Simulation summary

crystal	symmetry	system	measured	functional	remark	result
ordered Hf0.75Ti0.25As	P3m1	Ti-site vanadium, 1 in 4	-	PET-OMat-S (machine-learned potential)	-	substitution energy 1.3 eV
BeTlCl3	C2/m	(110)-oriented surface, 20.4 Å film	-	PBEsol	-	ionization energy 6.9 eV
ScIn2Ga3N6	P3m1	-	-	PBEsol	-	elastic constant C13 102.0 GPa; elastic constant C33 274.4 GPa; elastic constant C44 53.72 GPa; Poisson's ratio (Hill average) 0.315
Hf6AgSb2	P-62m	(10-10)-oriented surface, 20.0 Å film	-	HSE06	-	work function 4.0 eV
Ag2AuVS4	I-42m	-	-	r2SCAN	-	formation energy -0.4 eV/atom
ScPdGa	Pnma	(001)-oriented surface, 3.7 Å film	-	r2SCAN	-	density of states within about 0.2 eV of the Fermi level 1.133 states/eV per atom
ordered BeS0.5Se0.5	P-4m2	S-site Te (TeS), 1 in 16	-	r2SCAN	-	substitution energy 2.0 eV
ordered Ga0.375Al0.625P0.875As0.125	R3m	neutral Ga self-interstitial (Ga_{i}), 48-atom cell	-	HSEsol	doubtful: the moment doesn't fit the electron count, so bands are partly filled on this k-mesh	calculated widest gap near the Fermi level 1.568 eV; calculated gap between filled and empty levels 0.000 eV; net spin moment of the cell 0.501 μB; largest spin moment on one atom 0.030 μB
wolframite-type MgMoO4	-	-	MgMoO4 (C2/m): static permittivity = 7.07 (ceramic, microwave frequency)	PBEsol	-	static dielectric constant 15
SrAuAs	P-6m2	(11-20)-oriented surface, 4.4 Å film	-	r2SCAN	-	surface energy 0.8 J/m2
AgAl	P3m1	Ag-site Au (AuAg) (site 3 of 3), 16.7% Au	-	WC	-	density of states within about 0.4 eV of the Fermi level 0.339 states/eV per atom
Au8AgZn5	I-4	-	-	HSE12	-	density of states within about 0.4 eV of the Fermi level 0.227 states/eV per atom
Ta2WB2	-	(100) surface slab, about 12 Å thick (on the ordered crystal's own axes), with Mo for the outermost Ta	-	r2SCAN	-	density of states within about 0.2 eV of the Fermi level 0.415 states/eV per atom
CdHgZnSe3	Cm	(010)-oriented surface, 6.3 Å film	-	LDA	-	electron affinity 4.2 eV
Mn2Ge	P-62m	-	-	MACE-MPA-0 (machine-learned potential)	doubtful: it relaxed to a cell whose proportions differ from the given one's by over 8%; without LO-TO splitting	highest zone-center phonon frequency 270 cm-1
InGaS2Se	Cmc21	nanosheet, 1 layer	-	rVV10	-	ionization energy 6.6 eV
Ti9Sc2Al25	C2	far pair	-	HSE06	doubtful: it includes the strain energy of another functional's geometry	interaction energy of the pair (negative for attraction) 0.611 eV
TiTe2	P63mc	-	TiTe2 (P-3m1): density = 6.24 g/cm³	r²SCAN+D3(BJ)	-	lattice constant a 3.763 Å; lattice constant c 13.46 Å; density 6.098 g/cm³; mean distance to the nearest neighbour 2.761 Å; mean spacing of the layers 6.732 Å
Zr2TiN2	C2/m	-	-	PET-OMAD-S (machine-learned potential)	-	formation energy -1.7 eV/atom
Nb4SnC2P	P-6m2	Sn-site In (InSn), 1 in 4	-	HSE06	doubtful: it includes the strain energy of another functional's geometry	substitution energy -0.1 eV
Ir2HgO6	P-31m	neutral O self-interstitial (O_{i}), 27-atom cell	-	r2SCAN	-	largest shift of a host atom 0.773 Å
Ca3SnSe4	-	(110) surface slab, about 12 Å thick ({100} on the underlying cubic axes)	-	HISS	-	electron affinity 2.4 eV
MgRuGa	I4mm	(110) surface, 11.2 Å film	-	PET-MAD-S 1.6 (machine-learned potential)	-	surface energy 1.6 J/m2
TaCo2Cu	Fm-3m	Ta-site Nb (NbTa), 1 in 8	-	MACE-MPA-0 (machine-learned potential)	-	substitution energy 0.2 eV
W2Co3Ni3	R32	-	-	r2SCAN	-	formation energy 0.1 eV/atom
Sn3PbO8	Pm	-	-	MACE-MPA-0 (machine-learned potential)	doubtful: it relaxed to a cell whose proportions differ from the given one's by over 8%	shear modulus (Hill average) 39.28 GPa; Young's modulus (Hill average) 95.97 GPa; highest zone-centre vibration of the computed cell 593.7 cm⁻¹; energy of mixing from PbO2 and SnO2 in the Pnma structure 8.352 meV/atom; Poisson's ratio (Hill average) 0.221; longitudinal speed of sound in a polycrystal 3.875 km/s
Pb7S5SeTe	Cm	neutral missing S atom (VS) (site 2 of 5), 42-atom cell	-	HSE06	-	calculated widest gap near the Fermi level 0.432 eV; calculated gap between filled and empty levels 0.406 eV
Y3Au2Ga	P4/mmm	-	-	PET-MAD-S 1.6 (machine-learned potential)	-	bulk modulus 73 GPa
Pt5Ag3	C2/m	Ag-site Cu (CuAg) (site 1 of 2), 1 in 9	-	PBEsol	-	density of states within about 0.4 eV of the Fermi level 0.938 states/eV per atom
Ba2ThCu2Se5	C2/m	-	-	MS-B86bl	-	hole mass (harmonic mean over directions) 0.574 m_e
Zr2CoGe	P21/m	(001)-oriented surface, 13.7 Å film	-	r2SCAN	-	surface energy 1.8 J/m2
Co2NiCu2	I4mm	(110) surface, 5.2 Å film	-	vdW-DF-cx	-	net magnetic moment 0.8 μB/atom